DFT results

Within ωB97M-V/SMD//B3LYP-D4 with no outer waters, aqueous [WO3(C2H3NO2)]²⁻ (distorted trigonal bipyramidal, singlet, ligand bound by 1 O on N and 1 carbonyl O; ligand, in any protonation state: acetohydroxamate) is found to have an intrinsic atomic orbital charge on W of 1.98 e, an intrinsic atomic orbital charge on the acetohydroxamate ligand of -1.23 e and a mean intrinsic atomic orbital charge per oxo ligand of -0.92 e.

Within DD-RSH-CAM, interstitial Pd in cristobalite-like GeSe2 (I-42d) (remark: a lower state may be missing; a further charge may be stable; this method missed its lab check) is found to have a highest stable charge of 1 e and a lowest stable charge of 0.00 e.

W on Hf's site next to a vacancy of O in HfZrO4 (Pc) (polar orthorhombic phase, Hf and Zr in alternate (001) planes, charge -1, spin 1/2, on the O site with 1 Hf and 2 Zr at a mean 2.11 Å, about C1 symmetry, nucleus: Zr with 7 O at 2.03 to 2.32 Å, 3.44 Å from the atom with the most spin) was studied in HSE06 (remark: not checked against measurements; this charge is never the stable one; the ground state is unsure), where its quadrupole coupling eQVzz/h of ⁹¹Zr equals -25.7 MHz and its field-gradient asymmetry η equals 0.69.

An O atom (neighbours In at 2.07 Å (which has 5 O), In at 2.13 Å (5 O), In at 2.17 Å (5 O), In at 2.42 Å (6 O); 3.99 Å from the defect) at an O vacancy (charge +2; the missing O was bonded to 2 In and 1 Zn; nearest metals Zn at 1.5 Å, In at 2.1 Å, Zn at 2.7 Å, In at 2.9 Å and Zn at 3.1 Å) in indium zinc oxide (amorphous, 2 In per 1 Zn) (1 eV broadening, energy scale calibrated to ZnO's measured peak) was studied in r2SCAN with a full core hole (remark: not checked against measurements; a learned potential made the glass), where its peak cross-section of the O K-edge absorption (1st of 2 peaks) equals 0.86 Mb and its peak cross-section of the O K-edge absorption (2nd of 2 peaks) equals 1.01 Mb.

Within r2SCAN on HSE06 geometries, a substitutional Ca impurity at the Sn site in rutile SnO2 (charge -1, spin 1/2, about Cs symmetry, nucleus: Sn with 6 O at 2.06 to 2.08 Å, 3.58 Å from the atom with the most spin) (remark: the isotropic part lacks core polarization) is found to have an isotropic ¹¹⁹Sn hyperfine coupling a of 21.4 MHz and an axial ¹¹⁹Sn hyperfine coupling b (A∥ = a + 2b) of -0.42 MHz.

Within DD-PBE0 on HSE06 geometries, a substitutional Pt impurity at the Al site in 2H-AlN (charge -1, spin 1, about Cs symmetry, nucleus: N with 3 Al at 1.84 to 1.85 Å and 1 Pt at 2.17 Å, 2.17 Å from the atom with the most spin) is found to have an isotropic ¹⁴N hyperfine coupling a of 11.2 MHz, an axial ¹⁴N hyperfine coupling b (A∥ = a + 2b) of 4.12 MHz, a quadrupole coupling eQVzz/h of ¹⁴N of 2.28 MHz and a net spin on the atom (in its Voronoi cell) of 0.178 electrons.

the cleavage of the Ga–O bond in the Ga(OH)2(H2O)–OZn(OH)(H2O)2 cluster (a model of In, Ga, Zn or Sn oxide, e.g. IGZO or ITO) by aqueous HCl (3 further explicit waters, etchant at 1 mol/L, its parts already together, a path on which the metal first binds the new group) was studied in ωB97M-V/SMD//B3LYP-D4 (remark: this method missed its lab check; includes the metal's uptake of water; the metal may hold too few waters; forms with a further bridge, which can be much lower, were left out), where its Gibbs energy of the reactant complex relative to the separated reactants (25 °C) equals -76.0 kJ/mol, its Gibbs energy of the first transition state relative to the separated reactants (Ga-Cl forms, 25 °C) equals -51.0 kJ/mol, its Gibbs energy of the intermediate relative to the separated reactants (with the bond whole and a new group other than water on the metal, 25 °C) equals -61.5 kJ/mol and its Gibbs energy of the product complex relative to the separated reactants (25 °C) equals -42.7 kJ/mol.

Within LDA, a BaTiO3-based perovskite alloy with 2 Sr on the Ba sublattice and 2 Hf on the Ti sublattice per 8 formula units (one quasi-random cell, stress-free, space group Cm, pseudocubic axes a ≤ b ≤ c) (remark: not checked against measurements; includes local shifts around the defects) is found to have a mean polar displacement of Ti along a of 0.049 Å, a mean polar displacement of Ti along b of 0.049 Å and a mean polar displacement of Ti along c of 0.151 Å.

An O atom (neighbours Zn at 1.96 Å (which has 4 O), In at 2.15 Å (5 O), In at 2.27 Å (6 O), In at 2.33 Å (6 O); 2.14 Å from the defect) at an O vacancy (charge +2; the missing O was bonded to 2 In and 2 Zn; nearest metals Zn at 2.2 Å, In at 2.3 Å, In at 2.5 Å, Zn at 2.5 Å and In at 3.4 Å) in a-In–Ga–Zn–O with cation ratio In:Ga:Zn = 10:1:1 was studied in r2SCAN with half a core hole (remark: such values missed their lab check; a learned potential made the glass), where its shift of the onset of the O K-edge absorption (relative to the same atom without the defect) equals -0.31 eV and its shift of the centroid of the O K-edge absorption (relative to the same atom without the defect) equals -0.49 eV.

Within r2SCAN+rVV10, the removal of one surface atom as Au(g) on F adsorbed on clean Au(100), coverage 0.7 nm⁻² (1.34 nm² cell) (remark: not checked against measurements; an upper bound) is found to have a removal energy (at the easiest site found, with any ligands taken from the surface) of 4.29 eV.

monolayer SnTe in the SnS structure (at +4% strain along the zigzag axis with the other axis held, in a form that is relaxed from a start with the two planes slid opposite ways, and the metals close together between the chalcogens, on the polar form's lattice) was studied in r2SCAN+rVV10 (remark: not checked against measurements), where its energy relative to the polar form equals 237.56 meV per 4-atom cell.

The vacancy–P complex (V_Si–P_Si) in 3C-SiC (F-43m) (3C polytype, charge 0, spin 3/2, about Cs symmetry, nucleus: P with 4 C at 1.75 to 1.84 Å, part of the defect, 4.91 Å from the atom with the most spin) was studied in HSE06, where its net spin on the atom (in its Voronoi cell) equals 0.008 electrons, its net s spin on the atom (in its PAW sphere) equals -0.002 electrons, its net p spin on the atom (in its PAW sphere) equals -0.007 electrons and its net d spin on the atom (in its PAW sphere) equals 0.013 electrons.